{"compound": "Mg1 V5", "space_group": "Cmmm", "method": "r²SCAN", "D_calc [g/cm³]": 5.418, "mean NN distance [Å]": 2.472, "cell length a [Å]": 4.536, "unit-cell edge length b [Å]": 12.40, "unit-cell parameter c [Å]": 3.041, "mean distance between the magnesium site and the 14 closest atoms [Å]": 2.878}
{"compound": "Al3 Ru4 W1", "space_group": "Pmmm", "method": "r²SCAN", "D_calc [g/cm³]": 10.10, "mean NN distance [Å]": 2.581, "cell length a [Å]": 3.038, "unit-cell edge length b [Å]": 4.287, "unit-cell parameter c [Å]": 8.445, "mean distance between the tungsten site and the 8 closest atoms [Å]": 2.601}
{"compound": "Fe1 Mn2 Ti3", "space_group": "P4/mmm", "method": "GGA-PBEsol", "D_calc [g/cm³]": 6.773, "mean NN distance [Å]": 2.541, "cell length a [Å]": 2.933, "unit-cell parameter c [Å]": 8.816, "mean distance between the titanium site and the 8 closest atoms [Å]": 2.542}
{"compound": "Cr3 Ir2 Pd1 Zr6", "space_group": "Cmmm", "method": "r²SCAN", "D_calc [g/cm³]": 9.328, "mean NN distance [Å]": 2.831, "cell length a [Å]": 4.647, "unit-cell edge length b [Å]": 13.92, "unit-cell parameter c [Å]": 6.572, "mean distance between the palladium site and the 14 closest atoms [Å]": 3.041}